DFT results

| Crystal | Symmetry | Case | Theory | Electron affinity [eV] |
|---|---|---|---|---|
| CuPt-ordered GaAlAs2 | - | (11-20) slab, d_slab = 6.0 Å | HSE06@PBE | 4.65 |
| zinc-blende HfC | F-43m | (110) surface, 14.1 Å film | HSE06@PBE | 2.65 |
| Ag2BrI | R3m | (11-20) surface, 6.7 Å film | GGA-PBE | 3.76 |
| scheelite HfGeO4 | - | (001) slab, d_slab = 7.9 Å | LDA | 4.37 |